Simulation summary

Formula, Space group, Functional, Remark, Result, observed
InSiS, "R-3m, #166", DFT-HSE06, -, calculated least direct gap 1.93 eV; density 3.72 g/cm³; energy above competing phases 27 meV/atom, -
thallium gallium diselenide (TlGaSe₂), "I4/mcm, #140", "a calculation of effective masses (r2SCAN on HSE06+D3's structure, without spin-orbit coupling)", -, mean hole mass 0.51 mₑ; density-of-states mass of the electrons 0.38 mₑ; electron mass in the lightest direction 0.29 mₑ; electron mass in the heaviest direction 0.45 mₑ; electrons' distance to the next band at their edge 2.13 eV; density-of-states mass of the holes 0.91 mₑ, -
Li₂Na₃IO₆, "C2/m, #12", DFT-r2SCAN, -, "electronic permittivity 2.71; lowest optical vibration 165 cm⁻¹; highest vibration at Γ, with the longitudinal shift 745 cm⁻¹; polar coupling factor 1/ε∞ − 1/ε0 0.214", -
Rh₂Ru₂ScY, "Imm2, #44", isotropic Eliashberg theory in r2SCAN, -, superconducting temperature by isotropic Eliashberg theory in r2SCAN 2.4 K, -
Be₂CuRh, "Fm-3m, #225", "phonons alone in PBEsol, at 300 K", -, mean free path of electrons at 300 K 12.5 nm, -
Nb₄BaO₆, "P4/mmm, #123", r2SCAN+rVV10, -, width of the hyperbolic range of photon energy 0.00 eV; chroma C* 14; lightness L* 71; redness a* -3; yellowness b* 13; least plasma energy over polarisations 2.98 eV, -
Zn₂OF₂, "R3m, #160", rev-vdW-DF2, -, density 4.76 g/cm³; energy above competing phases 144 meV/atom, -
InPd₂Ti₂, "P4/mbm, #127", DFT-r2SCAN, -, energy of formation -0.54 eV/atom, -
BeNaH₃, "P2₁2₁2₁, #19", DFT-HSE06, -, "electronic permittivity 2.76; lowest optical vibration at Γ 78 cm⁻¹; highest vibration at Γ, with the longitudinal shift 1927 cm⁻¹", -
Cs2CuPdI5, Pmm2, r2SCAN+rVV10, -, net moment 0.00 μB/atom, -
LiCu2Al, Fm-3m, PBEsol with the coupling to phonons, -, Sommerfeld coefficient γ 3.30 mJ/(mol K²), -
SnCaN₂, "P6₃/mmc, #194", DFT-r2SCAN, -, energy of formation -0.56 eV/atom, -
PI3, R-3, r2SCAN+rVV10, -, "lowest optical vibration at Γ 35 cm⁻¹; highest vibration at Γ, with the longitudinal shift 313 cm⁻¹; mean frequency of the polar vibrations 117 cm⁻¹", -
LiGeSb, "F-43m, #216", DFT-r2SCAN, -, energy of formation -0.07 eV/atom, -
YNb4TcRu4, P4/mmm, DFT-r2SCAN, the magnetic order is undecided, net moment 0.08 μB/atom, -
HfS2, P-3m1, DFT-HSE06, -, calculated band gap 2.07 eV, band gap 1.96 eV (indirect)
1T-cobalt ditelluride, -, DFT-PBEsol, -, energy of formation -0.24 eV/atom, "CoTe2 (Pnnm): formation enthalpy -19.5 kcal/mol (measured at 603-723 K, corrected to 298 K with estimated heat capacity change, emf cell)"
ZrCuSn2, P4/nmm, DFT-r2SCAN, -, phonon-limited resistivity at 300 K along the best direction in r2SCAN 24.37 μΩ cm, -
ZrICl, "P3m1, #156", r2SCAN+rVV10, -, net moment 0.00 μB/atom, -
YAl6SiP8, P3m1, "a learned potential, quasi-harmonic to first order, on a structure that the potential relaxed and DFT didn't", -, thermal expansion along c at 300 K by a learned potential 3.4 10⁻⁶/K, -
In6WO12, R-3, evGW0, -, calculated band gap 3.89 eV, -
Cu₃Li₂KAs₂, "R-3m, #166", r2SCAN+rVV10, -, energy of formation -0.39 eV/atom, -
Tl2CuIn3Se6, R3m, r2SCANh, -, calculated least direct gap 1.14 eV; density 6.97 g/cm³, -
NaCuO, Cmcm, "an independent-particle absorption spectrum (r2SCAN, shifted to HSE06's gap)", "by direct transitions alone, 0.19 eV above the indirect gap", photon energy at which absorption reaches 1 per μm 2.59 eV, -